Calculated properties

* C5H6AgClN2O4 (space group P-1): r2SCAN+rVV10 stiffness matrix element C44 8.2 GPa, stiffness matrix element C55 13.5 GPa, stiffness matrix element C66 11.9 GPa, stiffness matrix element C14 2.6 GPa, stiffness matrix element C15 -7.7 GPa, stiffness matrix element C16 -4.9 GPa
* C17H38N4O3 (space group P1): r2SCAN+rVV10 stiffness matrix element C45 0.7 GPa, stiffness matrix element C46 1.5 GPa, stiffness matrix element C56 0.0 GPa